{"formula": "4H-SiC", "sg": "P63mc", "case": "Mo_Si, lowest-energy configuration for each charge state", "xc": "DD-r2SCAN", "remark": "not checked against measurements", "lowest principal value of the elastic dipole (positive if it expands the crystal) (charge +1, Fermi level at the valence band top) [eV]": 2.5, "middle principal value of the elastic dipole (positive if it expands the crystal) (charge +1, Fermi level at the valence band top) [eV]": 10.6, "highest principal value of the elastic dipole (positive if it expands the crystal) (charge +1, Fermi level at the valence band top) [eV]": 13.1}
{"formula": "TiSi2", "sg": "Fddd", "case": "randomly located nitrogen interstitial defects (N_i), mean over directions with stationary atoms, 2.9 defects for every 100 sites of the host lattice", "xc": "LDA + Kubo-Greenwood on PBEsol geometries", "remark": "not checked against measurements", "residual resistivity [μΩ cm]": 44.9, "residual resistivity per defect concentration [μΩ cm per % of sites]": 16}
{"formula": "ZnGaInO4", "sg": "P2/m", "case": "Mg_Zn-O_i associate, cation-ordered structure, lowest-energy configuration for each charge state", "xc": "DD-r2SCAN", "remark": "the supercell may bias an open shell's anisotropy; not checked against measurements", "lowest principal value of the elastic dipole (positive if it expands the crystal) (charge +1, Fermi level at the valence band top) [eV]": 9.2, "middle principal value of the elastic dipole (positive if it expands the crystal) (charge +1, Fermi level at the valence band top) [eV]": 9.6, "highest principal value of the elastic dipole (positive if it expands the crystal) (charge +1, Fermi level at the valence band top) [eV]": 15.0}
{"formula": "complexation reaction [In(H2O)6]³⁺ + C10H8N2 = [In(C10H8N2)(H2O)4]³⁺ + 2 H2O in water", "case": "ligand, in any protonation state: 2,2′-bipyridine", "xc": "PBE0-D3(BJ)/SMD//B3LYP-D4 with 12 explicit outer waters", "remark": "the same calculation in ωB97M-V/SMD missed its lab check; the method's mean absolute error on like measurements is 2.2 log units", "log10 of the binding constant at 25 °C": 9.5}
{"formula": "gaseous ReO2(NMe2)", "case": "name: (dimethylamido)dioxorhenium", "xc": "ωB97M-V//ωB97X-D3(BJ)", "Re 5d share of the extra electron's orbital in the relaxed anion [%]": 62, "Re 6s share of the extra electron's orbital in the relaxed anion [%]": 32, "root-mean-square radius of the extra electron's orbital in the relaxed anion [Å]": 1.5}
{"formula": "amorphous 4:1:1 indium-gallium-zinc oxide", "case": "H atom (of a hydroxyl; nearest O at 0.983 and 1.72 Å; its O has In at 2.19 Å (which has 6 O), In at 2.20 Å (6 O)) at interstitial H (charge +1; as a hydroxyl; nearest metals In at 2.4 Å, In at 2.8 Å, In at 2.8 Å, In at 2.9 Å and Ga at 3.0 Å)", "xc": "r²SCAN", "remark": "such values missed their lab check, which had only other elements; a learned potential made the glass", "quadrupole coupling C_Q of ²H [MHz]": 0.240, "field-gradient asymmetry η": 0.09}
{"formula": "the gas-phase dissociation BMe2(OMe)⁺ → BMe2 + OCH3⁺ (rearranged)", "xc": "ωB97M-V//ωB97X-D3(BJ)", "remark": "not checked against measurements", "dissociation energy at 0 K [eV]": 3.46}
{"formula": "the gas-phase dissociative electron attachment e⁻ + FeOCl2 → FeCl2⁻ + O", "xc": "CCSD(T)//ωB97X-D3(BJ)", "remark": "not checked against measurements; some of this molecule's thresholds have a large triples correction", "thermochemical threshold energy at 0 K [eV]": 0.46}
{"formula": "the reaction CH3NC* → CH2NC* + H* on Si-terminated Mo5Si3(110)", "xc": "harmonic transition-state theory on rev-vdW-DF2", "remark": "this method missed its lab check on barriers", "log10 of the forward rate constant in s⁻¹ (200 °C)": 4.9, "log10 of the forward rate constant in s⁻¹ (300 °C)": 6.2, "log10 of the forward rate constant in s⁻¹ (400 °C)": 7.1, "log10 of the backward rate constant in s⁻¹ (300 °C, per site at unit coverages)": 5.5}
{"formula": "isolated neutral Y–Zr atom pair", "case": "lowest-energy state found, with respect to the isolated atoms", "xc": "scalar-relativistic LDA", "remark": "not checked against measurements", "interaction energy (0.7 Å apart) [eV]": 765.6, "interaction energy (0.8 Å apart) [eV]": 481.0, "interaction energy (0.9 Å apart) [eV]": 307.0, "interaction energy (1 Å apart) [eV]": 196.7, "interaction energy (1.1 Å apart) [eV]": 126.9, "interaction energy (1.2 Å apart) [eV]": 81.56}
{"formula": "rock salt LuS", "xc": "PBEsol + Boltzmann transport", "remark": "the same calculation in r2SCAN missed its lab check; the mean free path is too short for Boltzmann transport to be reliable", "electron mean free path at 295 K, as ρλ over the phonon-limited resistivity [nm]": 4.75, "current-weighted electron mean free path at 295 K [nm]": 4.86}
{"formula": "one added water molecule (whole or as two hydroxyls) in amorphous In-Ga-Zn oxide (In:Ga:Zn = 5:1:3)", "case": "at a site beside a void where it rests at charge 0 as two hydroxyls, with O bonded to In at 2.09 Å, In at 2.21 Å, and O bonded to Zn at 2.06 Å, In at 2.16 Å, In at 2.45 Å, Fermi level at the conduction band minimum, against water vapour", "xc": "HSE", "remark": "a learned potential made the glass; not checked against measurements, and a related check on crystals missed; without dispersion; one site in one model; includes a lasting rearrangement of the glass", "formation energy (charge 0) [eV]": -1.20}